First-principles data

| formula | space group | case | method | result |
|---|---|---|---|---|
| Ge3Si3N8 | Imm2 | Al substituting for Ge (4-fold site), 1 in 6 | DFT (r2SCAN) | unit-cell parameter a 5.643 Å; unit-cell parameter b 5.634 Å; unit-cell parameter c 7.996 Å; doped-site bond distance d_avg, averaged over the 4 nearest neighbours 1.872 Å; relative change in volume per atom 0.236 % |
| Ti₂CO | R-3m | - | DFT (LDA) | formation energy -2.04 eV per atom |
| TiPdSi₂ | Pmc2₁ | (110) facet, 8.8 Å film | DFT-PBEsol | surface energy γ 1.23 J m⁻² |
| Sr₂HfNbO₆ | P4/mmm | - | DFT-PBE | average volume per atom 13.8 Å3/atom |
| CdZn₃O₄ | P3m1 | neutral zinc antisite on the cadmium site (Zn_Cd), 32-atom cell, from the pure elements | DFT (LDA) | ΔE_f -1.23 eV |
| Rb₂CdHgF₆ | Fm-3m | - | WC | electron effective mass m* 0.41 m_e |
| MgMnTe₂ | P-4m2 | - | RPBE | largest on-site spin moment 4.561 μB |
| Ti₂SiGe₃ | P2/c | (001) facet, 4.3 Å film | DFT-PBEsol | average nearest-neighbor distance 2.543 Å; slab thickness d between the centres of the outermost atoms 2.425 Å; minimum nearest-neighbour distance 2.409 Å |
| Y₃C₂Br | P-3m1 | (11-20) facet, 7.2 Å film | DFT (LDA) | electron affinity χ 2.44 eV |
| TaNi₂ | - | (110) thin film, about 11 Å thick, with Ti for the outermost Ni | DFT-PBE | average nearest-neighbor distance 2.576 Å; z_max − z_min of the atomic positions 9.929 Å; distance from a substituent to the closest unsubstituted atom of the slab 2.664 Å |
| PtCu₂ | P2₁/m | (010) facet, 5.4 Å film | DFT-PBEsol | work function Φ 4.91 eV |
| RbAuBr₃ | C2/m | (010) facet, 7.5 Å film | DFT-PBE | average nearest-neighbor distance 2.678 Å; slab thickness d between the centres of the outermost atoms 6.779 Å; minimum nearest-neighbour distance 2.446 Å |